First-principles data

crystal & case & functional & remark & energy of the heaped or upright form less the flat-lying form [eV] \\
\hline
Mo_3 cluster on α-cristobalite SiO2(101) (2.4 OSiMe3/nm², 2.4 OH/nm²) & without surface reaction & PBEsol & the same calculation in r2SCAN+rVV10 missed its lab check; may include a change of the surface itself; an atom lies within the surface; the two forms lie at unlike depths, so it's no preference of shape; rests on an intact structure that is metastable against reacting with the surface; the program warned about an electronic state & -0.34 \\
3-atom Nb cluster on θ-TaN(0001) terminated by one monolayer of NH in the next N positions & without surface reaction & PBEsol & the same calculation in r2SCAN+rVV10 missed its lab check; rests on an intact structure that is metastable against reacting with the surface; an idealized termination & 0.41 \\
clean m-WO3(001) surface with an adsorbed W_6 cluster & without surface reaction & PBEsol & the same calculation in r2SCAN+rVV10 missed its lab check; rests on an intact structure that is metastable against reacting with the surface; the flat form isn't level & -2.20 \\
4-atom Mn cluster on the bare TiC(100) surface & without surface reaction & PBEsol & the same calculation in r2SCAN+rVV10 missed its lab check & 1.75 \\
palladium cluster containing 6 atoms, supported on aluminum(111) & without surface reaction & r2SCAN+rVV10 & this method missed its lab check; a larger cell may hold a lower, longer shape; rests on an intact structure that is metastable against reacting with the surface & 1.46 \\
Bi_5 cluster on the hydroxylated (-111) surface of monoclinic HfO2 with 2.3 nm⁻² terminal OH and 2.3 nm⁻² bridging OH & without surface reaction & rev-vdW-DF2 & the same calculation in r2SCAN+rVV10 missed its lab check; the flat form isn't level & -1.35 \\
a 6-atom Mn cluster on bare wurtzite ZnO(10-10) & unreacted with the surface & PBEsol & the same calculation in r2SCAN+rVV10 missed its lab check; a larger cell may hold a lower, longer shape; the flat form isn't level & -0.09 \\
bismuth cluster containing 6 atoms, supported on silver(111) & without surface reaction & r2SCAN+rVV10 & this method missed its lab check; a larger cell may hold a lower, longer shape & 2.16 \\
2-atom Al nanocluster on a single-layer 1T-HfS2 nanosheet & without surface reaction & r2SCAN+rVV10 & this method missed its lab check & 0.54 \\
6-atom Zn cluster on the bare RuO2(110) surface & without surface reaction & RPBE & the same calculation in r2SCAN+rVV10 missed its lab check; the slab's magnetism may be an artefact & 0.10 \\
4-atom Ag cluster on the bare RuAl(110) surface & without surface reaction & PBEsol & the same calculation in r2SCAN+rVV10 missed its lab check & 0.94 \\
4-atom Fe cluster on a free-standing MoS2 monolayer with 1/16 of the top-layer S atoms removed & without surface reaction & HSE06+D3(BJ)//r2SCAN+rVV10 & the same calculation in r2SCAN+rVV10 missed its lab check; rests on an intact structure that is metastable against reacting with the surface; the flat form isn't level & -0.22 \\
a 3-atom Pd cluster on bare Si(100), with buckled dimers (p(2×2)) & unreacted with the surface & PBEsol & the same calculation in r2SCAN+rVV10 missed its lab check; may include a change of the surface itself; an atom lies within the surface; rests on an intact structure that is metastable against reacting with the surface; the flat form isn't level & 0.31 \\
bismuth cluster containing 4 atoms, supported on iridium(111) & without surface reaction & r2SCAN+rVV10 & this method missed its lab check & 3.24 \\
5-atom Cu cluster on the bare IrO2(110) surface & without surface reaction & r2SCAN+rVV10 & this method missed its lab check; may include a change of the surface itself; the thin slab distorts & -0.41 \\
6-atom cobalt cluster on the bare (110) surface of rutile TiO2 & without surface reaction & PBEsol & the same calculation in r2SCAN+rVV10 missed its lab check; depends on the slab's thickness & -0.68 \\
Pd_6/ML-MoTe2 (ML = monolayer) & without surface reaction & rev-vdW-DF2 & the same calculation in r2SCAN+rVV10 missed its lab check & 0.05 \\
adsorbed Re_5 cluster on the clean (001) surface of C54-type TiSi2 & without surface reaction & PBEsol & the same calculation in r2SCAN+rVV10 missed its lab check; rests on an intact structure that is metastable against reacting with the surface; the thin slab distorts; the surface is metastable, as it has a lower form & -0.91 \\
4-atom Re cluster on the bare GaAs(110) surface & without surface reaction & rev-vdW-DF2 & the same calculation in r2SCAN+rVV10 missed its lab check; may include a change of the surface itself; an atom lies within the surface; rests on an intact structure that is metastable against reacting with the surface; the flat form isn't level & -0.07 \\
tantalum cluster containing 4 atoms, supported on rhodium(111) & without surface reaction & PBEsol & the same calculation in r2SCAN+rVV10 missed its lab check & 1.55 \\
3-atom Bi cluster on the bare GaN(10-10) surface & without surface reaction & rev-vdW-DF2 & the same calculation in r2SCAN+rVV10 missed its lab check & 1.27 \\
4-atom Sb cluster on the bare NiAl(110) surface & without surface reaction & r2SCAN+rVV10 & this method missed its lab check & 3.03 \\
In_5/ML-MoSe2 (ML = monolayer) & without surface reaction & r2SCAN+rVV10 & this method missed its lab check; a larger cell may hold a lower, longer shape; the program warned about an electronic state & 0.12 \\
In_5 cluster on W(110) with a 1/2 ML (2×1) O overlayer in threefold hollows & without surface reaction & r2SCAN+rVV10 & this method missed its lab check; a larger cell may hold a lower, longer shape; the flat form isn't level & 0.45 \\